HSE06 on r2SCAN geometries run on a-InGaZnO4 (low density, 5.53 g/cc), O atom (bonded to 3 In and 1 Zn; 2.79 Å from the defect) at an O vacancy (charge 0; the missing O was bonded to 4 In; nearest metals In at 2.0 Å, In at 2.1 Å, In at 2.5 Å, In at 2.5 Å and Ga at 3.5 Å) (remark: such values missed their lab check; a learned potential made the glass) finished: electric quadrupole coupling constant C_Q of the O-17 nucleus = -1.63 MHz